Calculated properties

Task: estimate the LAK on r2SCAN geometries result for an In atom (bonded to 5 O at 2.08 to 2.20 Å) in amorphous In-Ga-Zn-O (In:Ga:Zn = 1:4:1) (sample 2, generated by quenching, no defect introduced) (remark: such values missed their lab check, which had only other elements; a learned potential made the glass).
Answer: quadrupole coupling C_Q of ¹¹⁵In 88 MHz

Q: What does DFT-r2SCAN give for an In atom (bonded to 5 O; to 6 O without the defect; 2.53 Å from the defect) at an O vacancy holding one H (charge +1; as H on metal; the missing O was bonded to 3 In and 1 Zn; nearest metals Zn at 2.0 Å, In at 2.2 Å, In at 2.5 Å, In at 2.5 Å and In at 3.6 Å) in amorphous In-Ga-Zn-O (In:Ga:Zn = 3:1:2) (remark: such values missed their lab check, which had only other elements; a learned potential made the glass)?
A: The quadrupole coupling C_Q of ¹¹⁵In is -229 MHz and the field-gradient asymmetry η is 0.59.

Q: What does DFT-r2SCAN give for an In atom (bonded to 5 O and 1 H; to 5 O without the defect; 1.94 Å from the defect) at an O vacancy holding one H (charge +1; as H on metal; the missing O was bonded to 1 In, 2 Ga and 1 Zn; nearest metals Zn at 1.9 Å, In at 2.0 Å, Ga at 2.4 Å, Ga at 2.9 Å and Ga at 3.2 Å) in amorphous In-Ga-Zn oxide (In:Ga:Zn = 1:2:1) (remark: such values missed their lab check, which had only other elements; a learned potential made the glass; includes a lasting rearrangement of the glass; the sign means little, as η is near 1)?
A: The quadrupole coupling C_Q of ¹¹⁵In is -94 MHz and the field-gradient asymmetry η is 0.96.

Task: estimate the LAK on r2SCAN geometries result for an In atom (bonded to 4 O; to 5 O without the defect; 2.52 Å from the defect) at an O vacancy (charge +2; the missing O was bonded to 3 In and 1 Ga; nearest metals Ga at 2.1 Å, In at 2.3 Å, In at 2.4 Å, In at 2.5 Å and Zn at 3.1 Å) in non-crystalline InGaZnO4 (remark: such values missed their lab check, which had only other elements; a learned potential made the glass; includes a lasting rearrangement of the glass).
Answer: quadrupole coupling C_Q of ¹¹⁵In 303 MHz

Q: What does LAK on r2SCAN geometries give for an In atom (bonded to 5 O; 3.85 Å from the defect) at interstitial H (charge -1; as H on metal; nearest metals In at 1.9 Å, In at 2.1 Å, In at 2.9 Å, In at 3.0 Å and Zn at 3.4 Å) in amorphous In-Ga-Zn oxide (In:Ga:Zn = 4:1:1) (remark: such values missed their lab check, which had only other elements; a learned potential made the glass; usually not the lowest form at this charge)?
A: The quadrupole coupling C_Q of ¹¹⁵In is -138 MHz.

Task: estimate the LAK on r2SCAN geometries result for an In atom (bonded to 6 O at 2.11 to 2.50 Å) in amorphous oxide of In and Ga in the atomic ratio 3:1 (sample 3, generated by quenching, no defect introduced) (remark: such values missed their lab check, which had only other elements; a learned potential made the glass).
Answer: quadrupole coupling C_Q of ¹¹⁵In 225 MHz

Q: What does DFT-r2SCAN give for an In atom (bonded to 5 O; to 6 O without the defect; 2.17 Å from the defect) at an O vacancy (charge +2; the missing O was bonded to 3 In; nearest metals In at 2.2 Å, In at 2.2 Å, In at 2.8 Å, In at 3.3 Å and In at 3.6 Å) in amorphous oxide of In and Zn in the atomic ratio 2:1 (remark: such values missed their lab check, which had only other elements; a learned potential made the glass; includes a lasting rearrangement of the glass)?
A: The quadrupole coupling C_Q of ¹¹⁵In is 179 MHz and the field-gradient asymmetry η is 0.58.

Task: estimate the DFT-r2SCAN result for an In atom (bonded to 4 O and 1 H; to 5 O without the defect; 1.93 Å from the defect) at interstitial H (charge -1; as H on metal; nearest metals In at 1.9 Å, In at 1.9 Å, In at 2.9 Å, Zn at 3.3 Å and Ga at 3.4 Å) in amorphous In-Ga-Zn-O (In:Ga:Zn = 2:1:1) (remark: such values missed their lab check, which had only other elements; a learned potential made the glass; usually not the lowest form at this charge).
Answer: quadrupole coupling C_Q of ¹¹⁵In 224 MHz and field-gradient asymmetry η 0.26

Task: estimate the HSE06 on r2SCAN geometries result for an In atom (bonded to 6 O at 2.07 to 2.27 Å) in amorphous oxide of In and Zn in the atomic ratio 5:1 (sample 2, generated by quenching, no defect introduced) (remark: such values missed their lab check, which had only other elements; a learned potential made the glass).
Answer: quadrupole coupling C_Q of ¹¹⁵In -220 MHz

Q: What does DFT-r2SCAN give for an In atom (bonded to 5 O; to 6 O without the defect; 2.62 Å from the defect) at an O vacancy holding two H (charge 0; as two H on metals; the missing O was bonded to 4 In; nearest metals In at 2.3 Å, In at 2.6 Å, In at 2.6 Å, In at 2.8 Å and Zn at 3.0 Å) in amorphous oxide of In and Zn in the atomic ratio 1:2 (remark: such values missed their lab check, which had only other elements; a learned potential made the glass)?
A: The quadrupole coupling C_Q of ¹¹⁵In is 355 MHz and the field-gradient asymmetry η is 0.31.

Task: estimate the DFT-r2SCAN result for an In atom (bonded to 6 O; to 5 O without the defect; 3.71 Å from the defect) at interstitial H (charge -1; as a hydroxyl; nearest metals In at 2.5 Å, In at 2.6 Å, In at 2.6 Å, In at 2.7 Å and Zn at 3.4 Å) in amorphous In-Ga-Zn-O (In:Ga:Zn = 5:1:3) (remark: such values missed their lab check, which had only other elements; a learned potential made the glass; it may ionize in a larger cell; metals trap two of the electrons, and in HSE06 such forms are almost never as stable as charge +1; includes a lasting rearrangement of the glass).
Answer: quadrupole coupling C_Q of ¹¹⁵In -203 MHz and field-gradient asymmetry η 0.49

Task: estimate the r2SCAN with semicore states result for an In atom (bonded to 5 O at 2.08 to 2.21 Å) in amorphous oxide of In and Zn in the atomic ratio 1:1 (sample 1, generated by quenching, no defect introduced) (remark: such values missed their lab check, which had only other elements; a learned potential made the glass).
Answer: quadrupole coupling C_Q of ¹¹⁵In 379 MHz

Q: What does HSE06 on r2SCAN geometries give for an In atom (bonded to 6 O; 3.97 Å from the defect) at an O vacancy holding one H (charge -1; as H on metal; the missing O was bonded to 3 In; nearest metals In at 1.7 Å, In at 1.9 Å, In at 2.4 Å, Ga at 3.4 Å and In at 3.4 Å) in amorphous oxide of In and Ga in the atomic ratio 1:1 (remark: such values missed their lab check, which had only other elements; a learned potential made the glass; metals trap two of the electrons, and in HSE06 such forms are almost never as stable as charge +1)?
A: The quadrupole coupling C_Q of ¹¹⁵In is 230 MHz.

Q: What does LAK on r2SCAN geometries give for an In atom (bonded to 5 O at 2.08 to 2.18 Å) in amorphous In-Ga-Zn-O (In:Ga:Zn = 1:3:2) (sample 1, generated by quenching, no defect introduced) (remark: such values missed their lab check, which had only other elements; a learned potential made the glass)?
A: The quadrupole coupling C_Q of ¹¹⁵In is 152 MHz.

Q: What does LAK on r2SCAN geometries give for an In atom (with a share of the trapped electrons; neighbours O at 2.21, 2.32 and 2.37 Å; H at 2.26 Å; nearest metal Ga at 3.14 Å; 2.02 Å from the defect) at an O vacancy holding one H (charge -1; as H on metal; the missing O was bonded to 1 In and 3 Ga; nearest metals In at 2.0 Å, Ga at 2.1 Å, Ga at 2.2 Å, Ga at 2.4 Å and Ga at 3.2 Å) in amorphous oxide of In and Ga in the atomic ratio 1:2 (remark: such values missed their lab check, which had only other elements; a learned potential made the glass; metals trap two of the electrons, and in HSE06 such forms are almost never as stable as charge +1)?
A: The quadrupole coupling C_Q of ¹¹⁵In is -270 MHz and the field-gradient asymmetry η is 0.39.

Q: What does DFT-r2SCAN give for an In atom (bonded to 5 O; 2.81 Å from the defect) at interstitial H (charge +1; as a hydroxyl; nearest metals Zn at 2.4 Å, In at 2.4 Å, In at 2.7 Å, In at 2.8 Å and In at 3.0 Å) in amorphous In-Ga-Zn oxide (In:Ga:Zn = 4:2:3) (remark: such values missed their lab check, which had only other elements; a learned potential made the glass)?
A: The quadrupole coupling C_Q of ¹¹⁵In is -247 MHz and the field-gradient asymmetry η is 0.17.

Task: estimate the LAK on r2SCAN geometries result for an In atom (bonded to 5 O at 2.02 to 2.37 Å) in amorphous In-Ga-Zn-O (In:Ga:Zn = 10:1:1) (sample 3, generated by quenching, no defect introduced) (remark: such values missed their lab check, which had only other elements; a learned potential made the glass).
Answer: quadrupole coupling C_Q of ¹¹⁵In -332 MHz

Task: estimate the DFT-r2SCAN result for an In atom (bonded to 5 O at 2.05 to 2.24 Å) in non-crystalline In2O3 (sample 1, generated by quenching, no defect introduced) (remark: such values missed their lab check, which had only other elements; a learned potential made the glass).
Answer: quadrupole coupling C_Q of ¹¹⁵In -277 MHz and field-gradient asymmetry η 0.56

Q: What does LAK on r2SCAN geometries give for an In atom (bonded to 6 O; 3.05 Å from the defect) at interstitial H (charge +1; as a hydroxyl; nearest metals Ga at 2.4 Å, In at 2.6 Å, In at 2.7 Å, In at 2.8 Å and In at 3.1 Å) in amorphous In-Ga-Zn-O (In:Ga:Zn = 2:1:3) (remark: such values missed their lab check, which had only other elements; a learned potential made the glass)?
A: The quadrupole coupling C_Q of ¹¹⁵In is 215 MHz.

Q: What does LAK on r2SCAN geometries give for an In atom (bonded to 6 O at 2.11 to 2.36 Å) in amorphous In-Ga-Zn-O (In:Ga:Zn = 3:1:1) (sample 1, generated by quenching, no defect introduced) (remark: such values missed their lab check, which had only other elements; a learned potential made the glass)?
A: The quadrupole coupling C_Q of ¹¹⁵In is 171 MHz.

Task: estimate the r2SCAN with semicore states result for an In atom (bonded to 6 O at 2.06 to 2.38 Å) in amorphous In-Ga-Zn-O (In:Ga:Zn = 2:1:2) (sample 1, generated by quenching, no defect introduced) (remark: such values missed their lab check, which had only other elements; a learned potential made the glass).
Answer: quadrupole coupling C_Q of ¹¹⁵In -297 MHz

Task: estimate the HSE06 on r2SCAN geometries result for an In atom (with a share of the trapped electrons; neighbours O at 2.17, 2.22, 2.26 and 2.49 Å; nearest metal Zn at 3.07 Å; 3.99 Å from the defect) at interstitial H (charge -1; as a hydroxyl; nearest metals Zn at 2.2 Å, In at 2.4 Å, Zn at 2.5 Å, In at 2.6 Å and Zn at 2.6 Å) in amorphous In-Zn oxide (In:Zn = 1:3) (remark: such values missed their lab check, which had only other elements; a learned potential made the glass; it may ionize in a larger cell; metals trap two of the electrons, and in HSE06 such forms are almost never as stable as charge +1; includes a lasting rearrangement of the glass; the sign means little, as η is near 1).
Answer: quadrupole coupling C_Q of ¹¹⁵In 143 MHz and field-gradient asymmetry η 0.97

Q: What does HSE06 on r2SCAN geometries give for an In atom (bonded to 6 O; 3.74 Å from the defect) at an O vacancy holding two H (charge 0; as two H on metals; the missing O was bonded to 1 In and 3 Zn; nearest metals Zn at 1.8 Å, In at 2.1 Å, Zn at 2.1 Å, Zn at 2.6 Å and Zn at 3.5 Å) in amorphous In-Ga-Zn oxide (In:Ga:Zn = 1:1:2) (remark: such values missed their lab check, which had only other elements; a learned potential made the glass)?
A: The quadrupole coupling C_Q of ¹¹⁵In is -355 MHz.